Computed values

| Compound | Case | Method | Remark | E(TS) − E(adsorbed reactants) [eV] |
|---|---|---|---|---|
| α-quartz SiO2(0001) with 9.7 geminal silanols per nm² | etch step (*O)SiCl3 + HCl(g) + H2O(g) → *OH + H2O(g) + SiCl4(g) (HCl breaking the last Si-O back bond, with H2O as the proton's relay; once the site has reacted with 1 HCl), 1.44 nm² cell | HSE06-D3(BJ)//r2SCAN+rVV10 | r2SCAN+rVV10 missed its lab check on barriers; a higher saddle may lie on the way; a proton is already shared or passed in the adsorbed state | 1.49 |